Simulation summary

PBE gives CoNi3Si8 in C2/m, No. 12 (uniaxial ε_[010] = +2%, ε_⊥ = 0) a N(E) within ~0.4 eV of E_F of 0.231 states/eV per atom, a strain-induced change in total energy of 4.002 meV per atom and a uniaxial normal stress (compression negative) of 4.726 GPa. PBE gives Pt3SSe7Sn in P3m1, No. 156 ((0001) plane strained biaxially by +2.4%, remaining dimensions unchanged) a N(E) within ~0.4 eV of E_F of 0.214 states/eV per atom. LDA gives As4SSe in Pc, No. 7 (at 1 GPa) a N(E) within ~0.4 eV of E_F of 0.356 states/eV per atom. PBEsol gives Mo3P in I-42m, No. 121 (-1.6% [100] uniaxial strain) a N(E) within ~0.4 eV of E_F of 0.682 states/eV per atom, a strain-induced change in total energy of 3.107 meV per atom and a uniaxial normal stress (compression negative) of -4.323 GPa. PBEsol predicts that Co4NiSi10 in R-3m, No. 166 (+1.6% isotropic strain within the (10-10) plane) has a N(E) within ~0.4 eV of E_F of 0.279 states/eV per atom. r2SCAN gives Ge3Pt8Si5 in Cm, No. 8 (keeping the Ni8Ge3Si5 lattice) a N(E) within ~0.4 eV of E_F of 0.193 states/eV per atom. WC gives Li4Sr in P63/mmc (+2.4% uniaxial strain along [0001]) a N(E) within ~0.4 eV of E_F of 0.617 states/eV per atom. r2SCAN gives SrCaPt10 in P6/mmm (on the lattice of BaSrPt10) a N(E) within ~0.4 eV of E_F of 0.682 states/eV per atom. PBEsol predicts that NaCl-type LaS has a N(E) within ~0.4 eV of E_F of 0.520 states/eV per atom. PBE gives Hf2RuNi in Cmmm a N(E) within ~0.4 eV of E_F of 0.698 states/eV per atom. r2SCAN predicts that Cr5I4P4 in P3m1, No. 156 (+3% isotropic strain within the (0001) plane) has a N(E) within ~0.4 eV of E_F of 0.247 states/eV per atom, a spin polarisation near the Fermi level of 72.61 % and a max. atomic spin moment m_s of 3.211 Bohr magnetons. PBEsol predicts that NbO8Ti3 in Pmm2, No. 25 (shear strain of +6.75% between the [010] and [100] directions) (remark: doubtful) has a N(E) within ~0.4 eV of E_F of 0.319 states/eV per atom.